[HSE12s] ScAg2InO4 [P-3m1, No. 164], (10-10) surface, 5.6 Å film: calculated smallest direct gap = 3.284 eV
[GGA-PBEsol] ScZrZn2 [Cmcm, No. 63], (010) surface, 9.3 Å film: surface energy = 1.65 J/m²
[r²SCAN] CrPd5Ru3 [Imm2, No. 44]: calculated band gap = 0.00 eV
[GGA-PBEsol] SnGe3 [Pmm2], (110) surface, 10.6 Å film, hydrogen-capped: surface energy relative to the bulk and H2 molecules = 0.433 J/m²
[r²SCAN+SOC] Rh2Pt [I4/mmm, No. 139], (100) surface, 5.4 Å film (remark: doubtful): density of states within about 0.2 eV of the Fermi level = 1.906 states/eV per atom
[HSE] YBiO4 [P2/c, No. 13], (001) surface, 8.2 Å film: surface energy = 0.98 J/m²
[r²SCAN] V3Mo4 [R-3, No. 148]: lattice constant a = 11.49 Å, lattice constant c = 5.323 Å
[HSE] IrCo2Ni [P-6m2, No. 187], (11-20) surface, 5.2 Å film: calculated band gap = 0.00 eV
[r²SCAN] K2PdZnCdCl8 [Cm] (remark: doubtful): electron effective mass = 2.96 electron masses
[TM] RhPd3Te6 [R3], neutral H interstitial, 30-atom cell, from the pure elements (remark: doubtful: it includes the strain energy of another functional's geometry): formation energy = 0.52 eV
[PET-MAD-S 1.6 (machine-learned potential)] Ca4Nb4Sn3Ge [Amm2, No. 38]: volume = 24.3 Å³ per atom
[r²SCAN] Y2Ni3B6 [Cmmm, No. 65], (010) surface, 12.9 Å film: surface energy = 2.89 J/m²
[EAM (force field)] TiPd4 [I4/m, No. 87], (110) surface, 8.7 Å film: surface energy = 1.75 J/m²
[HSE] Ba2ScZrO6 [Fm-3m, No. 225], neutral barium interstitial, 30-atom cell, from the pure elements (remark: doubtful: it includes the strain energy of another functional's geometry): formation energy = 0.76 eV
[HSE] Hf4RuZn3 [P4/mmm, No. 123], (110) surface, 6.9 Å film: density of states within about 0.2 eV of the Fermi level = 0.751 states/eV per atom
[MACE-MPA-0+D3(BJ) (machine-learned potential)] stannite-type Cu2HgSnSe4, molybdenum substituting for copper, 1 in 8: substitution energy = 1.79 eV
[TM] AgMnTiS4 [Imma, No. 74], zirconium substituting for titanium, 1 in 4: density of states within about 0.4 eV of the Fermi level = 0.396 states/eV per atom, net spin moment of the cell = 0.002 μB, largest spin moment on one atom = 3.286 μB
[optPBE-vdW] ZnO (zinc oxide) [F-43m, No. 216], iron substituting for zinc, 1 in 16 (remark: doubtful: the moment doesn't fit the electron count, so bands are partly filled on this k-mesh): calculated widest gap near the Fermi level = 0.407 eV, calculated gap between filled and empty levels = 0.000 eV; vs lab value: undoped ZnO (zinc blende, F-43m): band gap = 3.27 eV
[DFT-LDA] SiS2 (silicon disulfide), thin film exposing the (010) face, about 12 Å thick, with Te for the outermost S: electron affinity = 3.78 eV
[WC] Mn3Rh [Pm-3m, No. 221], (111) surface, 8.2 Å film (remark: doubtful: it includes the strain energy of another functional's geometry): surface energy = 2.77 J/m²
[GGA-PBEsol] Y3Ag2Si4 [C2/m, No. 12]: volume = 19.5 Å³ per atom
[r²SCAN] gurimite (barium orthovanadate), hydrogen substituting for oxygen (5-fold site), 1 in 16: substitution energy = 4.88 eV
[HISS] SnGeSi6 [Amm2, No. 38], carbon substituting for germanium, 1 in 4: calculated widest gap near the Fermi level = 0.606 eV, calculated gap between filled and empty levels = 0.606 eV
[HISS] Bi2SSe2, 2D sheet (remark: doubtful): ionization energy = 7.11 eV